First-principles data

We ran rev-vdW-DF2 on N$_2$ on Ru(0001) in the presence of preadsorbed EtCp (1.9 ligands/nm²) (supercell area of 1.59 nm²) (remark: this method missed its lab check on clean surfaces; the clean surface's cell may differ in width) and found that its change in E$_{ads}$ with respect to the pristine surface (positive = less strongly bound) is -0.10 eV. We ran r2SCAN+rVV10 on Ta_6 on clean MgO(100) (lowest-energy structure found, unreacted with the surface) (remark: this method missed its lab check) and found that its −E$_{form}$ per atom of the adsorbed cluster, relative to isolated adatoms (positive = stable) is 3.54 eV, its energy cost of splitting off one atom as an isolated adatom is 4.27 eV, its excess energy per atom relative to the bulk metal is 2.81 eV, its E$_b$ = (E$_{slab}$ + n E$_{atom}$ − E$_{cluster}$/slab)/n is 5.49 eV, its reaction energy for dissociation into adsorbed fragments of 4 and 2 atoms is 5.13 eV and its reaction energy for dissociation into adsorbed fragments of 3 and 3 atoms is 6.82 eV. When oxygen vacancy near the a-Al$_2$O$_3$/a-InGaZnO$_4$ interface (within non-crystalline Al$_2$O$_3$, 1.2 Å from interface no. 1) is calculated with TASK (remark: one site in one model; a metastable level in HSE06; includes a wider rearrangement of the stack; the same calculation in HSE06 missed its lab check), the ε(+1/0) − E$_{VBM}$, a-InGaZnO$_4$ is 1.67 eV. We ran harmonic transition-state theory on RPBE//rev-vdW-DF2 on the decomposition of surface-bound CHNH to surface-bound HCN and hydrogen adatom on Co(0001) and found that its log10 of the forward rate constant in s⁻¹ at 200 °C is 2.8, its log10 of the forward rate constant in s⁻¹ at 300 °C is 4.7, its log10 of the forward rate constant in s⁻¹ at 400 °C is 6.0 and its common logarithm of the rate constant of the back reaction in s⁻¹ per site, at 300 °C and unit coverages is 0.8. We ran r2SCAN+rVV10 on ML-MoS$_2$ with a substitutional O density of 11.5 nm⁻² on S sites (1.40 nm² supercell) (remark: from a provisional projection) and found that its mean ICOHP for O-Mo pairs where the added O binds to 3 Mo is -3.41 eV and its ICOBI-derived mean bond order of O–Mo bonds formed by added O having 3 Mo in the first coordination shell is 0.53. When a freestanding NW (wire axis ∥ [100], D = 1.06 nm) of MoSi$_2$ (#139) (periodic Mo$_7$Si$_{14}$ cell of 21 atoms, current parallel to the wire, at 300 K) is calculated with PBEsol + non-self-consistent spin-orbit coupling on rescaled r2SCAN geometries (remark: not checked against measurements; functionals differ widely on its moments; its moments gain little, and may vanish with more k-points), the Sharvin conductance is 5.58 G₀, the ballistic Landauer conductance per cross-sectional area G/A is 0.495 ×10¹⁵ S/m², the per-area ballistic conductance ratio (G/A)/(G/A)_bulk is 4.23 and the CRTA conductivity divided by the bulk value at identical τ is 2.46. When an ordered monolayer of the alkyne C6H10 (R-C≡CH → RCC* + ½ H2, R = butyl) on bare (110)-oriented molybdenum surface is calculated with r2SCAN+rVV10 on rev-vdW-DF2 geometries (remark: not checked against measurements; a small difference, which magnifies errors), the differential reaction energy per molecule from 3.58 to 4.09 molecules/nm² (negative = favorable) is -3.0 eV and the differential reaction energy per molecule from 4.09 to 4.77 molecules/nm² (negative = favorable) is -3.8 eV. When a Ga atom (bonded to 4 O at 1.82 to 1.89 Å) (the highest in coupling of 3 such) in amorphous Ga-Zn oxide (Ga:Zn = 1:1) (defect-free, quenched sample 1) is calculated with r²SCAN (remark: such values missed their lab check; a learned potential made the glass), the ⁷¹Ga quadrupolar coupling constant C_Q is 12.3 MHz and the quadrupolar asymmetry parameter η$_Q$ is 0.05.